DFT results

Crystal  Symmetry  System  Method  Remark  Surface energy per unit area [J/m^2]
(110) ZnZr<sub>3</sub>N surface  No. 63  12.7 Å thick film  HSE  doubtful: it includes the strain energy of another functional's geometry  2.17
(001) PtYbGe surface  No. 62  7.4 Å thick film  TM  doubtful: it includes the strain energy of another functional's geometry  1.64
(10-10) Mo<sub>3</sub>W<sub>5</sub> surface  No. 155  6.1 Å thick film  r²SCAN  -  3.57
(001) Ni<sub>5</sub>Pd<sub>2</sub>Co surface  No. 71  15.0 Å thick film  PET-OMat-S (machine-learned potential)  -  2.26
(110) Pt<sub>3</sub>RuY<sub>4</sub> surface  No. 123  4.8 Å thick film  GGA-PBEsol  -  1.20
(100) Co<sub>2</sub>B surface  No. 140  7.4 Å thick film  GGA-PBEsol  -  3.61
(001) In<sub>2</sub>Ag<sub>2</sub>Au<sub>3</sub> surface  No. 2  13.2 Å thick film  WC  doubtful: it includes the strain energy of another functional's geometry  1.06
(10-10) GaCu<sub>2</sub>RuSc<sub>4</sub> surface  No. 166  6.6 Å thick film  r²SCAN  -  1.70
(110) InCu<sub>2</sub>Mg surface  No. 225  8.9 Å thick film  GGA-PBEsol  -  0.93
(100) Al<sub>4</sub>InPSb<sub>4</sub> surface  No. 82  9.6 Å thick film  r²SCAN  -  1.01
AgBO2  C2/c  (001) surface, 9.5 Å film  LDA  doubtful: it includes the strain energy of another functional's geometry  0.84
MoZnInF6  P312  (11-20) surface, 5.5 Å film  GGA-PBEsol  -  0.47
(11-20) AlB<sub>3</sub>N<sub>4</sub> surface  No. 160  4.0 Å thick film  BEEF-vdW  doubtful: it includes the strain energy of another functional's geometry  1.83
(0001) Rh surface  No. 166  13.1 Å thick film  r²SCAN  -  2.15
Fe5Si  Cmmm  (010) surface, 11.8 Å film  r²SCAN  doubtful  2.76
(100) Nb<sub>5</sub>SiAs<sub>2</sub> surface  No. 140  10.0 Å thick film  HSE  doubtful: it includes the strain energy of another functional's geometry  2.05